DFT results

rhombohedral CaPbS2 (calcium lead sulfide) (space group R-3m, #166) / rSCAN / orientationally averaged effective hole mass (harmonic average) 0.326 m₀
Ge2Bi2SeSTe3 (space group Cm) / HSE06@PBE (remark: doubtful: the k-points may have missed a band edge, or a crossing of bands) / computed energy band gap 0.39 eV
monoclinic NbWSi4 (niobium tungsten silicide) (space group P2_1/m, #11), (010) face, thickness t = 6.9 Å / GGA-PBE / surface energy σ 2.17 J m-2
Co4GeSi3 (space group R3), neutral Ge vacancy, 32-atom cell / GGA-PBEsol (remark: doubtful: the moment doesn't fit the electron count, so bands are partly filled on this k-mesh) / computed HOMO-LUMO energy gap ΔEHL 0.000 eV